Compound & Space group & Functional & Bulk elastic modulus [GPa] & lab value \\
\hline
CuPt-ordered GaP$_{0.5}$As$_{0.5}$ & - & PET-OMat-S (machine-learned potential) & 66 & - \\
cubic BaSrHfTiO$_{6}$ & F$\bar{4}$3m & MACE-MPA-0 (machine-learned potential) & 166 & - \\
monoclinic InGa$_{5}$N$_{2}$As$_{4}$ & Pm & PET-OMAD-S (machine-learned potential) & 82 & - \\
tetragonal RuNiTi$_{2}$ & P4/mmm & PET-OMat-S (machine-learned potential) & 175 & - \\
tetragonal aluminum arsenate (AlAsO$_{4}$) & I$\bar{4}$ & MACE-MPA-0 (machine-learned potential) & 22 & AlAsO4 (trigonal, P3121): bulk modulus 36 GPa \\
dhcp aluminum & P6$_{3}$/mmc & WC & 81 & Al (Fm-3m): bulk modulus 70 GPa (approximate) \\
tetragonal Na$_{2}$CaNI & P4/mmm & PET-OMat-S (machine-learned potential) & 32 & - \\
monoclinic In$_{2}$GaP$_{3}$ & Cc & SevenNet-0 (machine-learned potential) & 62 & - \\